Computed values

Task: estimate the r2SCAN meta-GGA result for F on O's site next to interstitial H in HfZrO4 in Pc (on the O site with 1 Hf + 2 Zr neighbours at a mean 2.11 Å, net spin 1 μB at charge +1 and 0 μB at charge 0, in a metastable form at charge +1) (remark: one charge is never the lowest (negative U); such barriers missed their lab check, and real ones can be far lower).
Answer: classical electron trapping barrier from configuration-coordinate potential energy curves, defect charge +1 before capture 0.40 eV

Task: estimate the HSE06 hybrid DFT result for Cu incorporated on the Ti sublattice (Cu_{Ti}) in rutile (titania) (spin-polarized, total moment 3 μB at charge state 0 and 2 μB at charge state -1) (remark: the same atoms are lower as another defect; depends on the cell's size; from an extrapolated curve; such barriers missed their lab check, and real ones can be far lower).
Answer: classical electron trapping barrier from configuration-coordinate potential energy curves, defect charge 0 before capture 1.33 eV and Marcus electron-capture barrier, q = 0 0.73 eV

Task: estimate the DD-r2SCAN result for Ca on Ga's site next to Cd on Ga's site in wurtzite GaN in P63mc (net spin 1 μB at charge -1 and 0 μB at charge -2, in a metastable form at charge -2) (remark: the pair isn't bound at some charges; such barriers missed their lab check, and real ones can be far lower).
Answer: classical electron trapping barrier from configuration-coordinate potential energy curves, defect charge -1 before capture 0.86 eV, Marcus electron-capture barrier, q = -1 0.98 eV and hole capture barrier from Marcus theory (initial charge state -2) 0.49 eV

Task: estimate the HSE06 hybrid DFT result for Na on Zn's site next to a vacancy of O in wurtzite ZnO in P63mc (net spin 0 μB at charge +1 and 1 μB at charge 0) (remark: one charge is never the lowest (negative U); such barriers missed their lab check, and real ones can be far lower).
Answer: classical hole trapping barrier from configuration-coordinate potential energy curves, defect charge 0 before capture 0.29 eV

Q: What does HSE06 hybrid DFT give for Bi incorporated on the Zr sublattice (Bi_{Zr}) in m-zirconium oxide (spin-polarized, total moment 0 μB at charge state +1 and 1 μB at charge state 0) (remark: one charge is never the lowest (negative U); from an extrapolated curve; such barriers missed their lab check, and real ones can be far lower)?
A: The classical electron trapping barrier from configuration-coordinate potential energy curves, defect charge +1 before capture is 0.96 eV.

Task: estimate the HSE06 hybrid DFT result for Co incorporated on the Al sublattice (Co_{Al}) in α-aluminium oxide (total spin moment of 0 μB in the 0 charge state and 1 μB in the -1 charge state, with a metastable structure in the -1 charge state) (remark: a lower electronic state was found; a real capture probably passes through an excited state; from an extrapolated curve; such barriers missed their lab check, and real ones can be far lower).
Answer: classical electron trapping barrier from configuration-coordinate potential energy curves, defect charge 0 before capture 1.29 eV

Task: estimate the HISS result for the Sn–C complex (Sn_{Hf}–C_{O}) in monoclinic hafnium dioxide in P21/c (O site type: 4 × Hf at mean 2.20 Å, spin polarization 1 μB at q = -1 and 0 μB at q = -2) (remark: one charge is never the lowest (negative U); the host also self-traps holes; from an extrapolated curve; such barriers missed their lab check, and real ones can be far lower).
Answer: classical hole trapping barrier from configuration-coordinate potential energy curves, defect charge -2 before capture 1.83 eV

Q: What does HISS give for P on Si's site next to a vacancy of Si in alpha-quartz SiO2 in P3221 (net spin 2 μB at charge +1 and 1 μB at charge 0) (remark: one vibration describes it poorly; from an extrapolated curve; such barriers missed their lab check, and real ones can be far lower)?
A: The classical hole trapping barrier from configuration-coordinate potential energy curves, defect charge 0 before capture is 0.10 eV.